Simulation summary

| formula | space group | system | method | remark | surface energy γ [J/m²] |
|---|---|---|---|---|---|
| La4AgTe3(10-1) | P2/c | - | r2SCAN+rVV10 | - | 0.65 |
| CuSbSe(301) | Pnma | - | DFT (r2SCAN) | - | 0.33 |
| NiAs-type NbS | P63/mmc | (10-10) surface | DFT (r2SCAN) | - | 0.84 |
| BaAu2Bi2(11-1) | P2_1/m | - | DFT (r2SCAN) | - | 0.44 |
| SrAu2Ga2(112) | P4/nmm | - | DFT (r2SCAN) | - | 0.77 |
| Ti5O8(001) | P1 | - | DFT (r2SCAN) | - | 1.36 |
| ZrTi3N(310) | Pm-3m | - | DFT (r2SCAN) | - | 2.00 |
| Ba11Sr4AgO16 | I4/mmm | (001) surface | DFT (r2SCAN) | may be polar | 0.45 |